Relaxed structures from a DFT study of Ga on Al's site at the perfect basal screw dislocation in AlN (P63mc)

They can include metastable forms and reference structures, such as a clean host or a free molecule. Learned potentials proposed many of the starting structures, and made any amorphous part.

The defect in the dipole's cell (Al287GaN288, charge -2), relaxed in r2SCAN:
576
Lattice="16.2484 -14.9327 1.5532 16.1962 14.9327 -1.5536 0 0 12.4276" pbc="T T T"
N 22.716 7.176 -0.628
Al 10.129 7.75 -0.615
Al 22.732 5.269 -0.525
Al 20.928 7.767 -0.458
Al 11.937 10.221 -0.471
N 20.922 4.708 -0.352
Al 11.941 5.27 -0.39
N 11.926 7.163 -0.448
N 17.316 7.179 -0.359
Al 15.523 7.765 -0.361
N 15.524 9.658 -0.369
N 20.929 9.669 -0.445
Al 17.316 10.255 -0.356
N 15.532 4.681 -0.278
Al 17.323 5.283 -0.283
N 17.315 12.15 -0.29
Al 15.518 12.742 -0.274
N 11.927 2.178 -0.16
Al 20.901 2.804 -0.198
N 17.318 2.195 -0.105
Al 15.531 2.784 -0.124
N 15.563 -0.3 0.124
Al 17.352 0.297 0.101
N 20.921 -0.315 0.163
Al 11.96 0.275 0.164
Al 22.696 0.299 0.226
N 3.774 2.194 0.18
N 25.341 2.198 0.21
Al 29.05 2.8 0.192
Al 15.567 -2.197 0.267
N 11.967 -2.804 0.361
Al 20.962 -2.205 0.366
N 10.201 -0.321 0.357
N 22.738 -2.82 0.544
Al 10.178 -2.21 0.512
Al 7.442 2.772 0.512
N 10.168 -5.27 0.637
Al 22.759 -4.698 0.594
N 7.441 4.667 0.573
Al 25.465 5.249 0.63
N 26.382 -5.29 0.898
N 26.485 -0.45 0.905
Al 9.225 5.258 0.943
N 9.215 7.153 0.924
Al 23.645 7.758 0.897
Al 6.531 -4.677 0.95
N 6.516 -2.775 0.971
Al 26.399 -2.266 0.955
N 23.656 4.684 1.016
Al 23.68 2.769 1.067
N 20.008 7.19 1.108
Al 12.832 7.753 1.116
N 12.836 9.637 1.096
Al 20.018 10.252 1.123
N 28.199 -2.84 1.171
Al 4.725 -2.205 1.178
N 9.177 2.171 1.235
N 12.845 4.675 1.192
Al 20.013 5.292 1.197
N 14.627 7.166 1.193
Al 18.218 7.771 1.186
N 18.219 9.667 1.19
Al 14.621 10.25 1.184
Al 6.48 0.309 1.308
N 18.219 4.693 1.276
Al 14.637 5.272 1.26
N 14.623 12.143 1.262
Al 18.216 12.738 1.272
N 4.717 -0.307 1.374
N 31.774 -0.294 1.428
Al 28.14 0.295 1.352
N 14.627 2.188 1.446
N 20.001 2.196 1.398
Al 12.84 2.781 1.379
Al 18.225 2.793 1.426
Al 1.11 0.301 1.458
N 14.658 -12.73 1.665
Al 18.239 -12.139 1.697
N 12.878 -0.313 1.733
N 18.256 -0.295 1.679
Al 14.657 0.287 1.66
Al 20.053 0.304 1.691
N 28.16 2.196 1.719
N 18.263 -10.24 1.838
N 14.667 -2.79 1.837
Al 18.267 -2.192 1.832
N 23.609 -0.362 1.825
Al 4.682 2.796 1.775
N 12.899 -10.235 1.91
Al 14.674 -9.65 1.851
Al 20.053 -9.649 1.923
N 14.673 -7.751 1.916
Al 18.264 -7.163 1.928
N 18.268 -5.268 1.918
Al 14.667 -4.687 1.918
N 20.056 -2.784 1.929
Al 12.871 -2.212 1.888
Al 9.222 0.255 1.903
N 6.436 2.163 1.934
N 20.056 -7.758 2.011
Al 12.869 -7.172 1.996
N 12.877 -5.275 2.003
Al 20.065 -4.679 1.987
N 9.237 -2.792 2.11
Al 23.673 -2.202 2.107
Al 26.297 2.677 2.059
N 26.431 4.685 2.068
Al 6.508 5.258 2.115
N 9.234 -7.762 2.18
Al 23.671 -7.181 2.222
N 23.676 -5.285 2.18
Al 9.251 -4.702 2.213
Al 25.471 -4.682 2.438
N 7.451 -5.264 2.474
N 25.463 -2.792 2.501
Al 7.454 -2.207 2.514
Ga 25.528 0.377 2.475
N 10.156 4.666 2.545
N 22.705 7.198 2.461
Al 10.129 7.753 2.492
Al 22.704 5.3 2.569
Al 20.924 7.774 2.645
Al 11.924 10.244 2.634
N 3.812 -2.784 2.73
N 7.501 -0.307 2.716
N 20.903 4.705 2.743
Al 11.941 5.27 2.717
N 11.925 7.162 2.661
N 17.318 7.179 2.747
Al 15.525 7.766 2.745
N 15.525 9.659 2.738
N 20.924 9.673 2.661
Al 29.069 -2.196 2.754
N 22.704 2.198 2.782
Al 10.152 2.781 2.776
N 15.534 4.682 2.83
Al 17.327 5.282 2.823
Al 17.317 10.255 2.751
N 17.314 12.151 2.817
Al 15.518 12.744 2.83
N 29.07 -0.303 2.907
N 11.927 2.176 2.946
Al 20.932 2.803 2.903
N 2.021 -0.297 2.984
Al 3.803 0.301 2.976
Al 30.844 0.301 2.994
N 17.32 2.198 3.001
Al 15.533 2.785 2.982
N 17.34 -12.734 3.226
Al 15.544 -12.14 3.242
N 15.565 -0.299 3.23
Al 17.355 0.3 3.206
N 20.973 -0.282 3.291
Al 11.96 0.273 3.27
Al 22.793 0.339 3.324
N 3.774 2.193 3.286
Al 29.035 2.809 3.292
N 15.573 -10.24 3.392
Al 17.36 -9.649 3.4
N 17.362 -2.781 3.394
Al 15.569 -2.197 3.373
N 20.961 -10.24 3.475
Al 11.97 -9.659 3.493
N 17.366 -7.752 3.473
Al 15.569 -7.165 3.47
N 15.574 -5.268 3.471
Al 17.367 -4.677 3.463
N 11.964 -2.811 3.468
Al 20.979 -2.177 3.476
N 10.201 -0.325 3.463
N 11.972 -7.749 3.553
Al 20.967 -7.17 3.579
N 20.972 -5.275 3.556
Al 11.957 -4.712 3.566
Al 10.177 -2.216 3.618
Al 7.442 2.772 3.619
Al 10.147 -7.232 3.746
N 10.165 -5.298 3.745
Al 22.767 -4.673 3.71
N 22.758 -2.781 3.676
N 25.359 2.987 3.716
N 7.442 4.667 3.679
Al 25.432 4.996 3.746
N 22.757 -7.778 3.75
N 26.381 -5.289 4.009
Al 9.226 5.259 4.05
N 9.214 7.154 4.031
Al 23.657 7.704 4.008
Al 6.535 -4.696 4.059
N 6.518 -2.786 4.077
Al 26.384 -2.155 4.116
Al 23.61 2.93 4.24
N 23.511 4.825 4.16
N 20.013 7.192 4.218
Al 12.831 7.761 4.219
N 12.833 9.649 4.198
Al 20.015 10.255 4.229
N 28.174 -2.806 4.278
Al 4.728 -2.21 4.284
N 26.442 -0.313 4.344
N 9.177 2.17 4.341
N 12.846 4.674 4.298
Al 20.022 5.292 4.306
N 14.625 7.17 4.299
Al 18.221 7.77 4.292
N 18.218 9.667 4.296
Al 14.621 10.253 4.289
Al 6.481 0.307 4.413
N 18.222 4.699 4.386
Al 14.636 5.275 4.366
N 14.623 12.146 4.367
Al 18.216 12.74 4.378
N 4.718 -0.31 4.479
N 31.772 -0.292 4.528
Al 28.157 0.321 4.493
N 20.007 2.215 4.504
Al 12.84 2.78 4.485
Al 18.226 2.8 4.529
Al 1.109 0.301 4.56
N 14.627 2.187 4.552
N 14.644 -12.731 4.781
Al 18.24 -12.138 4.801
N 12.878 -0.315 4.838
N 18.263 -0.289 4.783
Al 14.657 0.286 4.765
Al 20.057 0.322 4.79
N 18.265 -10.24 4.944
N 14.668 -2.788 4.942
Al 18.27 -2.187 4.936
N 28.137 2.227 4.856
Al 4.683 2.795 4.88
N 12.882 -10.226 5.04
Al 14.666 -9.648 4.961
Al 20.054 -9.647 5.028
N 14.675 -7.749 5.023
Al 18.265 -7.162 5.034
N 18.27 -5.267 5.024
Al 14.668 -4.685 5.023
N 20.059 -2.78 5.029
Al 12.87 -2.216 4.992
Al 9.223 0.254 5.008
N 6.437 2.162 5.04
N 20.058 -7.755 5.116
Al 12.874 -7.165 5.093
N 12.88 -5.269 5.108
Al 20.066 -4.674 5.09
N 23.715 -0.274 5.053
N 9.236 -2.799 5.214
Al 23.683 -2.167 5.24
Al 26.387 2.948 5.18
Al 6.508 5.258 5.22
N 9.236 -7.826 5.295
Al 23.671 -7.178 5.328
N 23.676 -5.283 5.289
Al 9.247 -4.716 5.313
N 26.435 4.831 5.384
Al 25.468 -4.679 5.541
N 7.451 -5.288 5.585
N 25.451 -2.793 5.622
Al 7.455 -2.21 5.617
N 22.7 7.227 5.619
Al 10.13 7.755 5.597
N 10.157 4.665 5.651
Al 22.685 5.334 5.72
Al 11.927 10.247 5.74
N 3.811 -2.782 5.836
N 7.502 -0.309 5.821
Al 25.454 0.309 5.818
Al 11.941 5.272 5.822
N 11.925 7.165 5.765
Al 20.915 7.784 5.759
N 15.525 9.661 5.843
N 20.919 9.681 5.769
Al 29.073 -2.181 5.856
N 22.655 2.216 5.904
Al 10.153 2.78 5.881
N 15.534 4.684 5.936
N 20.897 4.725 5.882
Al 17.326 5.285 5.931
N 17.318 7.182 5.855
Al 15.525 7.767 5.851
Al 17.317 10.255 5.857
N 17.316 12.151 5.923
Al 15.52 12.743 5.938
N 29.104 -0.288 6.024
Al 20.905 2.826 6.027
N 2.02 -0.295 6.088
Al 3.804 0.3 6.08
Al 30.87 0.304 6.105
N 11.927 2.175 6.052
N 17.32 2.2 6.106
Al 15.532 2.786 6.088
N 17.343 -12.734 6.33
Al 15.551 -12.136 6.343
N 15.565 -0.298 6.335
Al 17.354 0.302 6.31
N 20.945 -0.291 6.398
Al 11.96 0.272 6.375
N 3.775 2.192 6.392
Al 29.074 2.813 6.402
N 15.577 -10.237 6.498
Al 17.363 -9.647 6.504
N 17.362 -2.781 6.497
Al 15.569 -2.196 6.478
Al 22.712 0.351 6.46
N 20.961 -10.24 6.581
Al 11.992 -9.604 6.633
N 17.366 -7.751 6.579
Al 15.569 -7.162 6.576
N 15.574 -5.266 6.578
Al 17.367 -4.677 6.568
N 11.966 -2.811 6.575
Al 20.965 -2.187 6.584
N 10.201 -0.326 6.568
N 25.404 2.209 6.643
N 11.986 -7.715 6.662
Al 20.966 -7.169 6.685
N 20.97 -5.273 6.661
Al 11.958 -4.712 6.671
Al 10.178 -2.216 6.72
Al 7.443 2.771 6.724
Al 10.148 -7.226 6.816
Al 22.765 -4.671 6.815
N 22.748 -2.776 6.781
N 7.442 4.666 6.784
N 22.756 -7.778 6.856
N 10.166 -5.293 6.85
Al 25.441 5.332 6.89
N 26.383 -5.285 7.113
N 9.214 7.152 7.134
Al 23.631 7.79 7.131
Al 6.532 -4.692 7.155
N 6.518 -2.783 7.181
Al 26.391 -2.181 7.211
N 23.651 4.723 7.243
Al 9.225 5.257 7.154
Al 23.674 2.815 7.324
N 20.006 7.199 7.332
Al 12.831 7.761 7.325
N 12.834 9.651 7.303
Al 20.016 10.255 7.339
N 28.179 -2.798 7.384
Al 4.728 -2.21 7.39
N 26.421 -0.305 7.367
N 9.178 2.169 7.447
N 12.845 4.674 7.403
Al 20.007 5.302 7.428
N 14.625 7.171 7.406
Al 18.216 7.775 7.403
N 18.218 9.67 7.405
Al 14.623 10.252 7.397
Al 6.481 0.307 7.519
N 18.217 4.699 7.499
Al 14.635 5.275 7.472
N 14.626 12.145 7.475
Al 18.218 12.739 7.485
N 4.718 -0.309 7.586
N 31.781 -0.294 7.64
Al 28.172 0.304 7.589
N 19.995 2.209 7.617
Al 12.839 2.78 7.59
Al 18.218 2.8 7.641
Al 1.117 0.301 7.67
N 14.626 2.188 7.657
N 14.665 -12.73 7.886
Al 18.242 -12.138 7.907
N 12.877 -0.312 7.944
N 18.25 -0.293 7.89
Al 14.656 0.287 7.87
Al 20.036 0.317 7.904
N 28.16 2.21 7.94
N 18.265 -10.24 8.05
N 14.669 -2.787 8.048
Al 18.263 -2.191 8.044
Al 4.683 2.795 7.987
Al 14.684 -9.643 8.072
Al 20.054 -9.648 8.134
N 14.676 -7.745 8.133
Al 18.264 -7.163 8.14
N 18.266 -5.268 8.13
Al 14.67 -4.683 8.131
N 20.05 -2.786 8.136
Al 12.871 -2.211 8.097
N 23.71 -0.283 8.142
Al 9.223 0.253 8.113
N 6.437 2.163 8.146
N 12.909 -10.226 8.151
N 20.057 -7.756 8.221
Al 12.875 -7.156 8.21
N 12.879 -5.264 8.223
Al 20.062 -4.68 8.197
Al 26.382 2.829 8.155
N 9.239 -2.788 8.32
Al 23.678 -2.178 8.344
Al 6.508 5.254 8.325
N 9.222 -7.71 8.43
Al 23.67 -7.181 8.433
N 23.676 -5.284 8.392
Al 9.252 -4.698 8.414
N 26.383 4.716 8.38
Al 25.468 -4.682 8.646
N 7.447 -5.241 8.701
N 25.455 -2.791 8.717
Al 7.454 -2.208 8.722
N 22.713 7.187 8.707
Al 10.13 7.747 8.701
N 10.156 4.665 8.757
Al 22.725 5.28 8.804
Al 11.926 10.241 8.849
N 3.814 -2.781 8.946
N 7.501 -0.307 8.928
Al 25.445 0.306 8.897
Al 11.941 5.269 8.928
N 11.926 7.161 8.87
Al 20.924 7.774 8.866
N 20.927 9.674 8.877
Al 29.078 -2.19 8.969
N 22.669 2.193 9.002
Al 10.152 2.78 8.988
N 15.53 4.683 9.044
N 20.921 4.713 8.976
Al 17.321 5.286 9.041
N 17.316 7.182 8.964
Al 15.523 7.766 8.96
N 15.526 9.659 8.95
Al 17.317 10.256 8.966
N 17.318 12.15 9.031
Al 15.523 12.743 9.047
N 29.098 -0.298 9.124
Al 20.915 2.811 9.13
N 2.025 -0.296 9.197
Al 3.806 0.302 9.188
Al 30.869 0.3 9.212
N 11.928 2.177 9.159
N 17.312 2.198 9.214
Al 15.527 2.786 9.195
N 17.349 -12.735 9.439
N 15.559 -0.299 9.443
Al 17.345 0.3 9.418
Al 15.56 -12.136 9.454
N 20.939 -0.301 9.498
Al 11.961 0.274 9.482
N 3.777 2.193 9.499
Al 29.067 2.801 9.508
N 15.584 -10.238 9.608
Al 17.367 -9.647 9.614
N 17.358 -2.784 9.605
Al 15.566 -2.196 9.586
Al 22.71 0.33 9.568
N 25.409 2.196 9.649
N 20.96 -10.241 9.687
Al 11.972 -9.639 9.718
N 17.367 -7.752 9.687
Al 15.571 -7.162 9.686
N 15.573 -5.267 9.686
Al 17.365 -4.679 9.676
N 11.968 -2.798 9.683
Al 20.959 -2.197 9.69
N 10.201 -0.321 9.676
N 11.961 -7.738 9.769
Al 20.965 -7.175 9.791
N 20.966 -5.28 9.767
Al 11.967 -4.691 9.782
Al 10.177 -2.209 9.829
Al 7.442 2.773 9.832
Al 10.16 -7.155 9.948
Al 22.76 -4.684 9.919
N 22.742 -2.791 9.877
N 7.441 4.668 9.892
N 22.755 -7.784 9.959
N 10.171 -5.256 9.964
Al 25.445 5.287 9.961
N 26.385 -5.296 10.213
N 9.216 7.151 10.242
Al 23.639 7.768 10.228
Al 6.528 -4.669 10.273
N 6.516 -2.77 10.294
Al 26.385 -2.195 10.316
N 23.661 4.693 10.341
Al 9.226 5.256 10.263
N 26.414 -0.317 10.411
Al 23.696 2.777 10.445
N 20.01 7.191 10.434
Al 12.832 7.754 10.431
N 12.837 9.639 10.406
Al 20.017 10.252 10.447
N 28.178 -2.804 10.493
Al 4.724 -2.203 10.5
N 12.844 4.674 10.512
Al 20.019 5.294 10.526
N 14.626 7.167 10.513
Al 18.219 7.771 10.509
N 18.22 9.667 10.512
Al 14.623 10.25 10.503
Al 6.48 0.31 10.627
N 9.178 2.172 10.556
N 18.222 4.698 10.601
Al 14.634 5.273 10.581
N 14.629 12.141 10.58
Al 18.217 12.739 10.594
N 4.716 -0.305 10.696
N 31.785 -0.295 10.743
Al 28.164 0.287 10.697
N 19.988 2.203 10.713
Al 12.839 2.78 10.699
Al 18.215 2.798 10.743
Al 1.118 0.301 10.776
N 14.626 2.188 10.767
N 14.662 -12.732 10.989
Al 18.244 -12.138 11.016
N 18.244 -0.297 10.994
Al 14.656 0.288 10.98
Al 20.03 0.31 11.006
N 28.155 2.193 11.037
N 12.877 -0.309 11.054
Al 4.682 2.796 11.095
N 12.889 -10.234 11.241
N 18.268 -10.24 11.158
Al 14.674 -9.648 11.174
Al 20.056 -9.65 11.242
N 14.671 -7.75 11.237
Al 18.264 -7.164 11.248
N 18.264 -5.271 11.238
Al 14.669 -4.685 11.239
N 14.667 -2.788 11.157
N 20.046 -2.795 11.241
Al 12.872 -2.206 11.208
Al 18.261 -2.194 11.151
N 23.697 -0.307 11.215
Al 9.223 0.257 11.223
Al 26.38 2.821 11.217
N 20.057 -7.758 11.328
Al 12.871 -7.166 11.315
N 12.878 -5.271 11.326
Al 20.061 -4.686 11.304
N 6.436 2.165 11.254
N 9.235 -2.78 11.43
Al 23.671 -2.203 11.443
N 26.396 4.706 11.437
Al 6.508 5.255 11.436
N 9.236 -7.741 11.514
Al 23.668 -7.194 11.538
N 23.669 -5.305 11.493
Al 9.248 -4.684 11.53
Al 25.46 -4.71 11.743
N 7.449 -5.257 11.801
N 25.438 -2.835 11.799
Al 7.452 -2.197 11.834
N 10.156 4.666 11.866
N 7.501 -0.301 12.038
Al 25.436 0.275 11.956
N 3.813 -2.783 12.053
Al 29.078 -2.191 12.081
N 22.631 2.164 12.089
Al 10.152 2.781 12.097
N 29.117 -0.302 12.22
N 2.022 -0.296 12.307
Al 3.803 0.303 12.297
Al 30.871 0.304 12.315
N 17.348 -12.734 12.545
Al 15.556 -12.137 12.562
N 15.58 -10.239 12.708
Al 17.365 -9.648 12.719
N 17.361 -2.784 12.715
N 20.96 -10.24 12.796
Al 11.977 -9.644 12.825
N 17.366 -7.752 12.794
Al 15.569 -7.165 12.792
N 15.573 -5.269 12.792
Al 17.366 -4.679 12.784
N 11.964 -7.743 12.873
Al 20.963 -7.177 12.9
N 20.962 -5.285 12.876
Al 11.965 -4.7 12.888
N 22.756 -7.781 13.071
Al 10.159 -7.176 13.054
